First-principles data

## Y2Sc3InAl2N8 [Pm]
PBEsol results
enthalpy of formation: -1.45 eV per atom